Calculated properties

a-SiO2 slab with 4.1 surface OH per nm², bis(ethylcyclopentadienyl)ruthenium adsorbed on a full inhibitor layer of (dimethylamino)dimethyl(3,3,3-trifluoropropyl)silane (bound by SiMe2(C2H4CF3)(NMe2) + H* → SiC5H10F3* + C2H7N; 2.1 per nm²), surface cell area 1.45 nm² | transition-state theory on rev-vdW-DF2//r2SCAN+rVV10 (remark: not checked against measurements; one patch of a glass that a learned potential made; the slab has a lower form; with estimated vibrations) | Arrhenius desorption activation energy of the intact molecule at 250 °C: 0.57 eV | log10 of the molecular desorption rate constant in s⁻¹ at 150 °C: 11.5 | log10 of the molecular desorption rate constant in s⁻¹ at 250 °C: 12.8
amorphous HfO2 with 6.7 OH per nm², tetrakis(dimethylamido)hafnium adsorbed on a full inhibitor layer of butyltrihydroxysilane (bound by Si(nBu)(OH)3 + OH* → SiC4H11O3* + H2O; 4.2 per nm²), 1.19 nm² cell | transition-state theory on optB88-vdW//r2SCAN+rVV10 (remark: not checked against measurements; one patch of a glass that a learned potential made; the reference layer relaxed to a lower form; with estimated vibrations) | Arrhenius desorption activation energy of the intact molecule at 250 °C: 0.89 eV | log10 of the molecular desorption rate constant in s⁻¹ at 150 °C: 8.5 | log10 of the molecular desorption rate constant in s⁻¹ at 250 °C: 10.5 | log10 of the molecular desorption rate constant in s⁻¹ at 350 °C: 11.9